First-principles data

formula & symmetry & system & functional & remark & result \\
\hline
Ca1 La3 O12 Ti4 & Pm & neutral O vacancy (V_O) (site 2 of 8), 40-atom cell, from the pure elements & PBEsol & - & formation energy 6.22 eV \\
I7 Ta3 Te1 & P63mc & Se on the I site (Se_I) (site 2 of 3), 1 in 28 & rVV10 & - & substitution energy 0.18 eV \\
ScPt7 & Fm-3m & neutral Pt vacancy (next to 10 Pt and 2 Sc), 32-atom cell & r2SCAN+D3(BJ) & - & density of states within about 0.4 eV of the Fermi level 0.868 states/eV per atom \\
Ba3 Li1 O9 Ru2 & P-3m1 & neutral Ba vacancy (V_Ba) (site 2 of 2), 30-atom cell & HSE06 & - & density of states within about 0.4 eV of the Fermi level 0.402 states/eV per atom \\
SnReS4 & Pmma & sheet, 2 layers & r2SCAN & - & density of states within about 0.2 eV of the Fermi level 0.389 states/eV per atom \\
K2PdS2 & Pbam & (100) surface, 6.8 Å film & PBEsol & - & electron affinity 1.65 eV \\
Pd8 Sb1 Zn2 & C2/m & (110) surface, 7.7 Å film & optPBE-vdW & doubtful: it includes the strain energy of another functional's geometry & surface energy 1.47 J/m² \\
CeCoSb2 & P4/nmm & (100) surface, 4.3 Å film & r2SCAN & - & largest spin moment on one atom 0.053 μB \\
Al2 N4 Sc1 Y1 & R3m & (11-20) surface, 6.2 Å film & PBEsol & - & ionization energy 3.81 eV \\
Ba2 Cl6 Sr1 & Immm & - & PBEsol & - & lowest optical phonon at the zone centre (negative if imaginary) 60.26 cm⁻¹ \\
Ba2 Ga7 Sn1 & P-4m2 & neutral Ga interstitial (Ga_i), 30-atom cell & r2SCAN & - & largest shift of a host atom 0.823 Å \\
beta-silver cadmium iodide & I-42m & - & PBEsol & - & electron effective mass 0.22 electron masses \\
Ca1 La2 Zn1 & Immm & (001) surface, 18.4 Å film & r2SCAN & - & mean distance to the nearest neighbour 3.158 Å; distance between the film's outermost nuclei 17.47 Å; shortest distance between two atoms 3.037 Å \\
Br6 Hg2 K1 Na1 & R-3 & (11-20) surface, 7.1 Å film & PBEsol & - & calculated smallest direct gap 2.551 eV \\
BaZnTiSe4 & P4/nbm & - & r2SCAN+D3(BJ) & - & hole mass (harmonic mean over directions) 0.759 m_e \\
Si1 Te4 Tl2 Zn1 & I-42m & (100) surface, 16.7 Å film & HSE06 & - & ionization energy 5.81 eV \\
C1 Si5 Sn2 & Cm & (010) surface, 5.8 Å film & r2SCAN & - & surface energy 1.17 J/m² \\
Al2 Ce1 Ge2 & P-3m1 & neutral Ce vacancy (V_Ce), 30-atom cell & r2SCAN & doubtful: the cell isn't fully relaxed & density of states within about 0.4 eV of the Fermi level 0.579 states/eV per atom; spin polarisation near the Fermi level -14.07 %; net spin moment of the cell 0.713 μB; largest spin moment on one atom 1.040 μB \\
La2Au2Al & P4/mbm & neutral Al vacancy, 30-atom cell, from the pure elements & PBEsol & - & formation energy 1.42 eV \\
Ba1 Nb6 O9 Zn1 & Cm & close pair & PBEsol & - & density of states within about 0.4 eV of the Fermi level 0.257 states/eV per atom \\
magnesium sulfide (MgS) & Cmc21 & - & HSE06 & - & shear modulus (Hill average) 20.99 GPa; Young's modulus (Hill average) 56.37 GPa; Poisson's ratio (Hill average) 0.343; longitudinal speed of sound in a polycrystal 6.515 km/s; transverse speed of sound in a polycrystal 3.186 km/s; elastic Debye temperature 376.7 K \\
Sc3FeC4 & Immm & (010) surface, 10.8 Å film & PBEsol & - & work function 3.72 eV \\
Cu2 Hf1 S3 & C2/m & (110) surface, 7.2 Å film & r2SCAN & - & electron affinity 4.16 eV \\
Hf1 Nb2 Ta2 & - & thin film exposing the (0001) face, about 10 Å thick (on the ordered crystal's own axes), with Mo for the outermost Ta & HSE06 & - & density of states within about 0.2 eV of the Fermi level 0.757 states/eV per atom \\